Computed values

MnGeSe4 in C2/m, magnetic moments reversed on every other (001) plane; LDA; magnetic moment: 0.00 μB per atom
Si7C5Ge2 in R3m, P = 2 GPa; rVV10; density of states within about 0.4 eV of the Fermi level: 0.193 states/eV per atom
V2WO8 in P1, P1 chemical order, 75% hetero-pairs; PBEsol; volume: 12.6 Å³ per atom
YCu2BiO2Se2 in Cm; SevenNet-0 (machine-learned potential); volume: 17.1 Å³ per atom
C7H5P in Pc; HSE06+D3; volume: 12.4 Å³ per atom
Pd3Sn4 in R-3m; PBEsol; volume: 20.8 Å³ per atom
C2HCl5 in Pnma, +2.4% uniaxial strain along [001]; HSE06+D3(BJ); theoretical smallest direct gap: 6.093 eV; hole mass (harmonic mean over directions): 3.725 m_e
IrCo4Al5 in P4/mmm; HSE06; lowest optical phonon at the zone centre (negative if imaginary): 90.96 cm⁻¹
CrFe5Al2 in I4/mmm; r²SCAN (remark: doubtful: it relaxed to a cell whose proportions differ from the given one's by over 8%); elastic constant C13: 102.9 GPa; elastic constant C33: 250.8 GPa; elastic constant C44: 103.3 GPa; largest spin moment on one atom: 2.737 μB; orbital moment of the most magnetic element: 0.051 μB; Poisson's ratio (Hill average): 0.315
BaIn6Al2 in P4/mmm; HSE06; theoretical band gap: 0.00 eV
cobalt sesquioxide in Ia-3; r²SCAN; bulk modulus: 261 GPa
HfVO4 in C2/m, +1.6% (001) biaxial strain; mBEEF; largest spin moment on one atom: 1.077 μB
MgHg2S2Se in Cmc21; r²SCAN; volume: 26.0 Å³ per atom
NbAg3 in Fm-3m; PBEsol; formation energy: 0.32 eV per atom
Rb3NbO4 in I-42m; vdW-DF-C09; hole mass (harmonic mean over directions): 3.572 m_e
NaAlS2 in P-3m1; DD-r2SCANH; theoretical smallest direct gap: 4.931 eV